Computed values

Task: estimate the one-shot HSE06 on r2SCAN+rVV10 orbitals and geometries result for a substrate-free HfO2 film with a thickness of 8 cation layers, cut parallel to the (011) plane of the polar Pca21 crystal (polarization along c, NH3 adsorbed on both sides, 3 per side per 37 Å² surface cell) (remark: not checked against measurements; includes the effect of the field from its faces' net charge; rough, as the bare film leaves this phase).
Answer: mean NH3 uptake energy per molecule, relative to the adsorbate-free film (negative if downhill) -0.570 eV

Q: What does DD-r2SCAN give for Fe on Ga's site in InGaZnO4 (space group P2/m) (with its cations ordered, net spin 4 μB at charge +1 and 5 μB at charge 0) (remark: such values missed their lab check)?
A: The spectral width of the emission at T = 0 K (e⁻ capture, initial q = +1) is 0.61 eV.

Q: What does r²SCAN give for an O atom (bonded to 4 In; 3.74 Å from the defect) at interstitial H (charge +1; as a hydroxyl; nearest metals In at 2.6 Å, In at 2.6 Å, In at 2.8 Å, In at 2.8 Å and In at 3.5 Å) in glassy In2O3 (remark: such values missed their lab check; a learned potential made the glass)?
A: The ¹⁷O quadrupole coupling C_Q (eQV_zz/h) is -3.00 MHz and the η (EFG) is 0.52.

Q: What does ωB97M-V with measured sublimation enthalpies and rev-vdW-DF2's formation energy of the solid give for the reaction Nb(CH3)3Cl2(g) + 3 SiH3N(CH3)2(g) → NbSi2(s) + 3 CH3NCH2(g) + SiCl2(g) + 9/2 H2(g) + 3 CH4(g) (remark: this method missed its lab check)?
A: The reaction enthalpy at 298 K is 0.20 eV.

Q: What does PBEsol give for the band of the torsion of OH bonded to Si (the lower in wavenumber of 2 such; one mode per cell) at the reacting site after the step O-H* + SiMe3(NMe2) → O-SiMe2(NMe2)* + CH4 on amorphous SiO2 slab bearing 4.1 OH per square nanometer of surface (computational cell 1.5 nm² in area) (remark: such values missed their lab check in r2SCAN+rVV10; one small patch, and a learned potential made the glass; the product may have lower forms)?
A: The ν̃_harm is 861 1/cm.

Q: What does r²SCAN give for vacancy-mediated migration of Co in tantalum nitride (space group P-6m2) (replacing nitrogen, with a nitrogen-site vacancy as its partner) (remark: not checked against measurements; a lower path may be missing; activation energies built on it missed their lab check)?
A: The migration energy in the (001) plane is 4.00 eV and the E_saddle,max (solute hops) − E_min (solute–vacancy pair) is 4.00 eV.

Q: What does RPBE ΔSCF on r2SCAN+rVV10 geometries give for a Hf atom (bonded to 4 Br, and to O of the surface) of intact adsorbed HfBr4 on TiN(111) covered by 2/3 ML O + 1/3 ML OH, both on the N sites that continue the bulk lattice (at a coverage of 1.08/nm²) (remark: its lab check passed, but had no case like this; an idealized termination; its calibration, in a metal, may not carry over; less sure for a transition metal in a compound)?
A: The EB(Hf 4f7/2) (EF = 0, calibrated to one experimental line) is 16.58 eV.

Q: What does PBE0-D3(BJ) on r2SCAN+rVV10 geometries give for one Kr atom in organosilica glass (SiCOH) with Si:CH3 = 3:2 (model composition Si27C18O45H54) (at one supercell's bottleneck, with a closest Kr–H contact of 2.77 Å and its centre 2.53 Å from the nearest atom of the empty host) (remark: not checked against measurements; the glass is a bond-switching model)?
A: The Ea for permeation (highest transition state on the easiest route through the glass vs. the free gas) is 0.22 eV and the bottleneck energy of the easiest diffusion path through the glass, relative to the most stable site is 0.47 eV.

Task: estimate the PBEsol + dilute-defect thermodynamics result for interstitial Al in niobium trialuminide (space group I4/mmm) (aluminum split-interstitial pair centered on an aluminum lattice site, approx. ⟨001⟩-oriented, Strukturbericht D0_22) (remark: not checked against measurements).
Answer: effective formation energy at 300 °C in the stoichiometric crystal 3.78 eV, Arrhenius formation energy at 300 °C in Al-rich material (0.2 at.% excess Al) 3.20 eV and Arrhenius formation energy at 300 °C in Nb-rich material (0.2 at.% excess Nb) 4.21 eV

Q: What does HSE06 ΔSCF on r2SCAN+rVV10 geometries give for a surface Si atom (bonded to 3 Si, and to Cl of the adsorbate; 0.4 Å below the adsorbate-free surface's top heavy atom; one of 2 alike) beside reacted TaCl5 (split into Cl4Ta (on Si) and Cl (on Si)) on Si(100)-p(2×2) (clean, buckled dimers) (at a coverage of 0.85/nm²) (remark: its lab check passed, but had no case like this; other products may be lower)?
A: The Si 2p3/2 BE (vs. E_vac of the adsorbate-free surface, one-point calibration to experiment) is 105.20 eV and the Si 2p3/2 BE shift from the substrate signal is 0.90 eV.

Task: estimate the ωB97X-D3(BJ) result for gaseous Zn(Me-amd)2⁺ (doublet, cation of: bis(N,N'-dimethylacetamidinato)zinc).
Answer: Hirshfeld partial charge on zinc 0.55 e, least positive Hirshfeld charge on one N,N'-dimethylacetamidinato ligand -0.11 e, most positive Hirshfeld charge on one N,N'-dimethylacetamidinato ligand 0.56 e, net Hirshfeld spin population at the Zn site 0.01, lowest Hirshfeld spin population on one N,N'-dimethylacetamidinato ligand 0.00 and highest Hirshfeld spin population on one N,N'-dimethylacetamidinato ligand 0.99

Q: What does ωB97M-V//PBE0-D3(BJ) give for the gas-phase reaction Hf(NHMe)(OMe)3 → HfH(OMe)3 + HN=CH2 (remark: not checked against measurements; the saddle lies below the separated products)?
A: The HTS − H_reactants at 298 K, single step is 176.3 kJ mol⁻¹, the Δ‡G (one step, 298 K, 1 bar) is 185 kJ mol⁻¹, the Δ‡G (one step, 500 K, 1 bar) is 188 kJ mol⁻¹ and the Δ‡G (one step, 700 K, 1 bar) is 191 kJ mol⁻¹.

Task: estimate the DD-PBE0 on HSE06 geometries result for a C–H defect pair (C_O–H_i) in alpha-alumina (space group R-3c) (charge 0, spin 1/2, about C1 symmetry, nucleus: Al with 5 O at 1.83 to 2.04 Å and 1 C at 2.08 Å, 2.08 Å from the atom with the most spin).
Answer: ²⁷Al quadrupolar coupling constant -4.64 MHz and integrated spin magnetization in the atom's Voronoi volume 0.054 electrons

Task: estimate the rev-vdW-DF2 result for CCHC(C)CHCHCC adsorbed on Ru(0001).
Answer: net QTAIM charge on the adsorbate -1.75 e, ΔΦ (after minus before adsorption) at one adsorbate per 1.02 nm² -0.62 eV and highest-frequency harmonic mode of the adsorbate 3062 1/cm

Task: estimate the r2SCAN+rVV10 on rescaled rev-vdW-DF2 geometries result for Si-terminated PtSi(011) with one Pt atom 1.0 Å below the surface replaced by Ni (lattice parameters b < a < c) (remark: the same calculation in rev-vdW-DF2 missed its lab check on pure metals).
Answer: substitution energy relative to bulk Pt and ferromagnetic bulk Ni 0.67 eV and seg. energy (ref. like site at depth 4.0 Å, negative favors this site) 0.25 eV

Q: What does DD-r2SCAN give for a N-on-Al antisite defect in wurtzite aluminum nitride (space group P63mc) (spin state with total moment 1 μB for defect charge -1 and 2 μB for defect charge -2)?
A: The configuration coordinate displacement ΔQ for the -1/-2 transition is 5.02 amu^½ Å and the largest atomic displacement between the -1 and -2 charge states is 0.97 Å.